DFT results

Compound; System; Theory; Remark; Result
substitutional B on an Si site at the coincidence interface between tetragonal MoSi2(110) and N-terminated hexagonal wurtzite AlN(000-1); solute coverage 1 atom per 0.71 nm², 4:9 coincidence cell, 0.1° rotation, AlN strained -2.8% and -3.1%; r2SCAN meta-GGA; "not checked against measurements; an idealized interface, with no sites tried inside the AlN"; segregation energy from a substitutional site in bulk MoSi2 (negative if bound) (most stable site) -0.70 eV
Si substituting for Mo at the coincidence interface of tetragonal MoSi2(110) with Si-terminated 3C-SiC(111); Γ = 1/0.71 nm⁻² (antisite atoms), 4:9 surface-cell registry, azimuthal rotation 0.1°, SiC strained -2% and -2.3%; DFT (PBEsol); "not checked against measurements; an idealized interface, with no sites tried inside the SiC"; segregation energy from a substitutional site in bulk MoSi2 (negative if bound) (most stable site) -2.93 eV
S substituting for Si at the coincidence interface of tetragonal MoSi2(110) with TiN(001); substituting on the most compressed Si site, one solute atom per 1.06 nm², matched at 6:12 surface cells, rotated by 1.7°, TiN strained by 2.7% and -3.8%; r2SCAN meta-GGA; "not checked against measurements; an idealized interface, with no sites tried inside the TiN"; segregation energy from a substitutional site in bulk MoSi2 (negative if bound) -0.41 eV
Ti substitution for Si at the (103)[010] symmetric tilt GB in C11b-type MoSi2; areal solute density 1/0.99 nm⁻²; DFT (PBEsol); not checked against measurements; segregation energy from a substitutional site in bulk MoSi2 (negative if bound) (most stable site) -1.45 eV
Al occupying Si sites at the coincidence-lattice interface of tetragonal MoSi2(110) against Ta-terminated TaN(0001) (WC structure); solute coverage 1 atom per 0.71 nm², 4:9 coincidence cell, 0.1° rotation, TaN strained 2.8% and 2.5%; r2SCAN meta-GGA; "not checked against measurements; an idealized interface, with no sites tried inside the TaN"; segregation energy from a substitutional site in bulk MoSi2 (negative if bound) (most stable site) -0.27 eV
Cl on the Si site at the coincidence interface between the (110) face of tetragonal MoSi2 and two graphene layers; 1 solute atom/0.71 nm², supercell matching 4:13 surface cells, rotation θ = 13.9°, ε(graphene) = 2.1%, 1.8%; rev-vdW-DF2; "not checked against measurements; an idealized interface, with no sites tried inside the graphene; the solute relaxes over 1 Å off that site"; segregation energy from a substitutional site in bulk MoSi2 (negative if bound) (most stable site) -3.30 eV